DFT results

| crystal | space group | case | method | remark | result |
|---|---|---|---|---|---|
| the reaction CH3CH2I* → C2H5* + I* on Ir(111) precovered with 2.9 PF3 per nm² | - | 1.03 nm² cell | optB88-vdW//rev-vdW-DF2 | the same calculation in rev-vdW-DF2 missed its lab check on clean surfaces' barriers; any barrier to entering the layer is left out | energy of the activated complex relative to the reactant in the gas phase -0.62 eV |
| MoSi2 | I4/mmm | vacancy-mediated migration of K, on the Si sublattice, in a pair with one Si vacancy | optB86b-vdW on r2SCAN geometries | not checked against measurements; activation energies built on it missed their lab check | migration energy in the (001) plane 1.36 eV; Em (3D), upper bound 2.08 eV; energy of the highest solute–vacancy exchange transition state above the lowest-energy solute–vacancy pair 0.25 eV |
| amorphous multicomponent oxide with In, Ga and Zn cations in a mole ratio of 1:3:2 | - | O atom (bonded to 1 In, 2 Ga and 1 Zn; 3.54 Å from the defect) at interstitial H (charge +1; as a hydroxyl; nearest metals Ga at 2.4 Å, Ga at 2.5 Å, Ga at 2.5 Å, Zn at 2.6 Å and In at 3.1 Å) | r2SCAN | such values missed their lab check; a learned potential made the glass | oxygen-17 quadrupolar coupling C_Q 1.67 MHz; electric-field-gradient (EFG) asymmetry η 0.81 |
| reaction of MoOCl2F2 with HF to form MoOClF3 and HCl in the gas phase | - | - | ωB97M-V//ωB97X-D3(BJ) | - | Eckart κ(T) for the highest transition state at T = 100 °C 1.2; Eckart κ(T) for the highest transition state at T = 200 °C 1.1; Eckart κ(T) for the highest transition state at T = 300 °C 1.1; Eckart κ(T) for the highest transition state at T = 400 °C 1 |
| the reaction Ti(N(CH3)2)2Cl2* → Ti(CH3NCH2)(N(CH3)2)Cl2* + H* on Al-terminated Al3Ti(110) precovered with 2.9 N(CH3)2 per nm² | - | 1.4 nm² cell | harmonic transition-state theory on optB88-vdW//rev-vdW-DF2 | the same calculation in rev-vdW-DF2 missed its lab check on clean surfaces' barriers; the layer rearranges into a higher form than its reference, and a lower one may exist; the program warned about an electronic state; may be too fast, as any rise to the separated fragments isn't counted | base-10 logarithm of the forward reaction rate constant in s⁻¹ at 200 °C 0.6; base-10 logarithm of the forward reaction rate constant in s⁻¹ at 300 °C 2.8; base-10 logarithm of the forward reaction rate constant in s⁻¹ at 400 °C 4.3 |
| Ti2AlC | P6_3/mmc | vacancy-mediated migration of Cr, on the Al sublattice, in a pair with one Al vacancy | RPBE on r2SCAN geometries | not checked against measurements; activation energies built on it missed their lab check | migration energy in the (001) plane 0.77 eV; energy of the highest solute–vacancy exchange transition state above the lowest-energy solute–vacancy pair 0.56 eV |
| amorphous multicomponent oxide with In, Ga and Zn cations in a mole ratio of 1:1:2 | - | O atom (bonded to 1 Ga and 2 Zn; 3.71 Å from the defect) at an O vacancy with one H 4.3 Å away (charge -1; as H on metal; the missing O was bonded to 2 In and 2 Zn; the metals nearest to the vacant site are In at 1.7 Å, Zn at 1.9 Å, Zn at 2.0 Å, Zn at 2.6 Å and Zn at 3.3 Å) | r2SCAN | such values missed their lab check; a learned potential made the glass; it may ionize in a larger cell; metals trap two of the electrons, and in HSE06 such forms are almost never as stable as charge +1; includes a lasting rearrangement of the glass | oxygen-17 quadrupolar coupling C_Q 4.28 MHz; electric-field-gradient (EFG) asymmetry η 0.71 |
| Aurivillius-phase SrBi2Ta2O9 | Cmc21 | Er on Ta's site, with the pure elements as reservoirs | rev-vdW-DF2 with HSE06 band edges | the guest's 4f shell is frozen; not checked against measurements | defect formation enthalpy with the Fermi energy at midgap 2.00 eV; equilibrium charge state for a mid-gap Fermi level -2 e |
| Pca2₁ ZrO2 with an uncompensated oxygen-vacancy concentration of 3.12% of the O sublattice | - | (111) film, +2% biaxial strain, Zr32O62 supercell, uniform polarization reversal via the tetragonal phase | LDA | the same calculation in r2SCAN+rVV10 missed its lab check; real films switch at far lower fields | intrinsic switching field from the maximum slope of the energy path, forward 9.5 MV/cm; intrinsic coercive field from the maximum slope of the switching path, backward 9.0 MV/cm |
| SiBr2N(CH3)2* → N(CH3)2* + SiBr2* on Si-terminated Mo5Si3(110) | - | - | rev-vdW-DF2 | this method missed its lab check | activation energy (Ea) relative to the adsorbed reactant state 0.56 eV |
| Si dangling bond backed by three C near the nitrided SiO2/4H-SiC interface on the polar faces | - | 0.7 Å into the 4H-SiC from interface 1, the Si face, (0001), of 4H-SiC against nitrided SiO2, total charge 0, reaction: Si• + HCl → Si-Cl + H | HISS | one path at one site in one model; not checked against measurements | ΔEIS vs. DB⁰ + HCl(g) 0.96 eV; apparent reaction barrier measured from the isolated neutral dangling bond and gaseous HCl 1.21 eV; energy of the reaction-path end point relative to the neutral dangling bond and HCl at infinite separation 0.44 eV; reaction energy ΔEr with non-interacting reactants and non-interacting products 0.26 eV |
| amorphous In-Ga-Zn oxide (In:Ga:Zn = 4:1:1) | - | O atom (neighbours Ga at 2.01 Å (which has 6 O), In at 2.14 Å (5 O), In at 2.19 Å (6 O)), defect-free, quenched sample 5, rearranged to a lower form, 1 eV broadening, energy scale calibrated to ZnO's measured peak | r2SCAN with half a core hole | not checked against measurements; a learned potential made the glass | O K-edge σ_abs at peak 1 of 4 0.88 Mb; maximum cross-section σ_max of O K-edge absorption peak 2 of 4 0.79 Mb; O K-edge XANES peak cross-section (peak 3 of 4) 0.85 Mb; oxygen K-edge X-ray absorption cross section at peak 4 of 4 0.44 Mb |
| amorphous multicomponent oxide with In, Ga and Zn cations in a mole ratio of 5:1:3 | - | 40 In atoms, defect-free, melt-quenched sample 5 | LAK on r2SCAN geometries | such values missed their lab check, which had only other elements; a learned potential made the glass | avg. ¹¹⁵In QCC magnitude (C_Q, all sites) 204 MHz; average absolute nuclear quadrupole coupling constant (C_Q) of ¹¹⁵In for the 19 sites with 5-fold oxygen coordination 239 MHz; average absolute nuclear quadrupole coupling constant (C_Q) of ¹¹⁵In for the 19 sites with 6-fold oxygen coordination 173 MHz |
| gaseous Hf(OMe)4(py) | - | name: tetramethoxo(pyridine)hafnium | ωB97M-V//ωB97X-D3(BJ) | not checked against measurements | ionisation energy (vertical) 9.11 eV; adiabatic ionization energy 7.92 eV; adiabatic electron affinity 0.49 eV; vertical detachment energy of the anion 1.02 eV |
| bare Pt(111) | - | W atom (in C4O4W; bonded to 4 C, and to 4 Pt of the surface) of the adsorbed product of the step W(CO)5* → W(CO)4* + CO* (earlier: W(CO)6 dissociates at its bond to CO), coverage 0.94 per nm² | r2SCAN+rVV10 | the program warned about the relaxation's electronic state; the product may have lower forms | W-C bond length (min) 1.99 Å; longest W-C bond distance 2.05 Å; minimum W–Pt bond distance to the substrate 2.58 Å; length of the longest bond from tungsten to surface platinum 3.38 Å; z − z(top heavy atom of the adsorbate-free surface) 2.2 Å |
| overall reaction WO2Cl2(g) + 3SiH4(g) = W(s) + SiCl2(g) + 2SiO(g) + 6H2(g) | - | - | RPBE//rev-vdW-DF2 | this method missed its lab check, putting depositions too far uphill | electronic contribution to the reaction energy 3.62 eV; reaction free energy ΔG(T = 200 °C, pi = 1 bar for each gas) 0.36 eV; reaction free energy ΔG(T = 300 °C, pi = 1 bar for each gas) -0.26 eV; reaction free energy ΔG(T = 400 °C, pi = 1 bar for each gas) -0.89 eV |
| ZnO | - | S_{O}-v_{Zn} associate, most favourable atomic arrangement for each defect charge | HSE06 | not checked against measurements | ΔEf (q = 0) at a hydrostatic volume change ΔV/V0 = -1.5% 55 meV; ΔEf (q = 0) at a hydrostatic volume change ΔV/V0 = +1.5% -75 meV; formation energy at -2% (001) biaxial strain relative to the unstrained crystal, q = 0 123 meV; formation energy at +2% (001) biaxial strain relative to the unstrained crystal, q = 0 -202 meV; E_form(ε = -1%) − E_form(ε = 0), uniaxial σ ∥ [100], q = 0, lowest-energy orientation 13 meV; E_form(ε = +1%) − E_form(ε = 0), uniaxial σ ∥ [100], q = 0, lowest-energy orientation -42 meV |
| GaN(10-10), with one NH2 on each top Ga and one H on each top N | - | N atom (in H3N2; bonded to H and N, and to Ga of the surface; accepting an H bond from N) of the adsorbed product of the step NH2* + N2H4 → NHNH2* + NH3, coverage 1.01 per nm² | r2SCAN ΔSCF on r2SCAN+rVV10 geometries | not checked against measurements; the product may have lower forms | N 1s binding energy shift relative to N bonded to 2 H and N in gas-phase N2H4 -3.18 eV; N 1s chemical shift in the initial-state approximation, referenced to nitrogen bonded to 2 H and one N in the free N2H4 molecule -0.55 eV; N 1s final-state shift vs. N with 2 H and one N as nearest neighbors in N2H4 vapor -2.63 eV |
| amorphous multicomponent oxide with In, Ga and Zn cations in a mole ratio of 1:3:6 | - | O atom (bonded to 3 Zn at 1.87 to 1.92 Å), defect-free, melt-quenched sample 7 | r2SCAN with semicore states | such values missed their lab check; a learned potential made the glass; the sign means little, as η is near 1 | oxygen-17 quadrupolar coupling C_Q -2.09 MHz |
| rutile SnO2, clean (110) surface | - | ordered monolayer of the thiol C11H24OS (R-SH → RS* + H*, R = 11-hydroxyundecyl, H* on a surface anion), coverage 4.66 molecules nm⁻², 2 per surface cell | rev-vdW-DF2 | this kind of calculation missed its lab check; sensitive to the slab's thickness; such tilts were far too large | average chain tilt angle with respect to the surface normal 31.5 ° |
| zinc-blende InP | F-43m | Pt on In's site, net spin 3 μB at charge 0 and 2 μB at charge -1 | HSE06 | the spin is unsure; such energies were too low in their lab check | vertical emission energy for radiative electron capture at charge state 0 0.35 eV; vertical absorption energy for exciting an electron from the defect at charge -1 to the conduction band 0.75 eV; vertical PL energy, valence band hole captured by the defect at q = -1 0.60 eV; E_abs for hole photoemission to the valence band from q = 0 (vertical) 1.00 eV |
| amorphous Si:H at 10 at.% H concentration (cell composition H12Si108) | - | reaction Si-Si + H2S → Si-SH + H-Si of one molecule with one Si-Si bond, at one 2.39 Å bond picked for a low transition state, with the attacked Si bonded to 4 Si, and the leaving Si to 4 Si at angles of 94°, 120° and 124° to the bond, in the product | r2SCAN+rVV10 | a learned potential made the glass | net Bader charge of the silicon atom under attack 0.76 e; AIM charge on the departing silicon atom 0.31 e; partial charge (Bader) on the molecule's S -0.61 e; QTAIM charge of the transferred H atom -0.68 e |
| gas-phase protolysis Rh(C2H4)2(acac) + PH3 → Rh(C2H4)2(PH2) + Hacac | - | Hacac: acetylacetone (enol), acac: acetylacetonate | ωB97M-V//ωB97X-D3(BJ) | this method missed its lab check on activation energies; the saddle lies below the separated products | ΔH‡ (298 K, singlet path, vs. separated reactants) 85.3 kJ/mol |
| Cu | Fm-3m | randomly distributed Ta_Cu substitutional defects, N_defects/N_sites = 12.0/100, static ions, directional average | LDA + Kubo-Greenwood on PBEsol geometries | - | ρ_res 121 micro-ohm cm; residual electrical resistivity normalized by defect concentration 10 μΩ cm per % of sites |
| a-HfO2/a-In3GaZn2O8 stack | - | Hf atom (bonded to 6 O at 2.04 to 2.20 Å; 2.4 Å from the defect's centre; 1.3 Å into the amorphous HfO2 from the interface) at an O vacancy (charge 0; 0.7 Å into the amorphous In3GaZn2O8 from the interface) in a stack | HSE06 ΔSCF | atoms' shifts narrowly missed their lab check; one small model of the interface; the frozen core made Hf's shifts 21% too large in test molecules | Hf 4f BE shift vs. the same atom without the defect -0.08 eV |
| CoSi2(111) (bare, Si-Co-Si termination) | - | I atom (in I3Ti; bonded to Ti) of reacted TiI4 (split into I3Ti (on Co and Si) and I (on Co and Si)), adsorbate coverage of 0.91 per nm² | r2SCAN on r2SCAN+rVV10 geometries | other products may be lower | Bader atomic charge q(I) in the electronic ground state -0.50 e; final-state partial charge on I from Bader analysis, including the charge of the core hole 0.02 e; increase in the adsorbate's Bader electron population with the core hole (an overestimate of the charge transfer) 0.74 |
| WC | P-6m2 | Rh on C's site, rich limits set by the pure elements or spontaneous vacancies, ignoring other compounds | r2SCAN | not checked against measurements | heat of solution of bulk rhodium at the W-rich limit 7.07 eV; heat of solution of bulk rhodium at the C-rich limit 7.53 eV |
| anatase cell of 16 TiO2 units with 2 In and 1 W occupying Ti positions | - | lowest-energy configuration found, zero stress, space group C2 | r2SCAN+rVV10 | not checked against measurements | average distance from Ti to its bonded neighbors 1.948 Å; smallest nearest-neighbor distance around Ti 1.859 Å; effective number of nearest neighbors around Ti 5.8; maximum atomic displacement of Ti relative to its ideal position 0.15 Å; average distance from In to its bonded neighbors 2.104 Å; smallest nearest-neighbor distance around In 2.062 Å |
| clean β-Si3N4(0001) surface | - | surface Si atom (bonded to 3 N, and to C of the adsorbate; 0.3 Å below the adsorbate-free surface's top heavy atom) beside intact adsorbed hexafluoroacetylacetone (enol), adsorbate coverage of 0.67 per nm² | r2SCAN ΔSCF on r2SCAN+rVV10 geometries | its lab check passed, but had no case like this; the surface is metastable, as it has a lower form; at best metastable, as a reacted form is lower | EB(Si 2p3/2) (adsorbate-free surface E_vac = 0, calibrated to one experimental line) 107.44 eV; Si 2p3/2 core-level shift with respect to the substrate line 0.63 eV; initial-state contribution to the substrate-referenced silicon 2p3/2 binding-energy shift 0.66 eV; final-state component of the Si 2p3/2 CLS (referenced to the substrate line) -0.03 eV |
| Mn-doped ZnO (P63mc, 2.78% of Zn sites substituted, 1.2×10²¹ cm⁻³) | - | periodically doped with neutral impurities, r2SCAN cell parameters from before doping, excluding SOC | HSE06 on r2SCAN geometries | not checked against measurements; the valence band edge is ill-defined | mean energy of the majority-spin Mn d level in the valence band above the valence band edge -0.23 eV; bottom of the majority-spin Mn d level in the valence band (above the valence band edge) -0.27 eV; top of the Mn d level in the VB, majority spin, relative to the VBM -0.15 eV; occupation of the majority-spin Mn d level in the valence band 100 %; share on Mn of the majority-spin Mn d level in the valence band 29 % |
| glassy Ga2O3 | - | O atom (bonded to 3 Ga; 3.26 Å from the defect) at interstitial H (charge +1; as a hydroxyl; nearest metals Ga at 2.4 Å, Ga at 2.5 Å, Ga at 3.0 Å, Ga at 3.1 Å and Ga at 3.2 Å) | HSE06 on r2SCAN geometries | such values missed their lab check; a learned potential made the glass | oxygen-17 quadrupolar coupling C_Q 5.36 MHz |
| wurtzite AlN(0001) film sandwiched between two Pt(111) electrodes under short-circuit boundary conditions | - | 8 cation planes thick, fcc Pt strained to fit the film, abrupt single-domain model, with 1/3 N removed and 1/3 O added for each outermost cation at its top interface | r2SCAN+rVV10 | not checked against measurements; an electrode reconstructed; such voltages were far off in lab checks, mostly with the wrong sign | (φn^top − φn^bottom)/e at zero displacement field -0.47 V |